Simulation summary

formula & space group & system & functional & remark & log10 of the equilibrium concentration per lattice site at 400 °C (stoichiometric crystal) & log10 of the equilibrium concentration per lattice site at 400 °C (0.2 at.% excess Si) & log10 of the equilibrium concentration per lattice site at 400 °C (0.2 at.% excess W) \\
\hline
WSi2 & I4/mmm & V_Si & PBEsol + dilute-defect thermodynamics with r2SCAN vibrations & the same calculation in r2SCAN missed its lab check on diffusion in compounds; may not be converged with the cell's size & -14.4 & -20.5 & -4.6 \\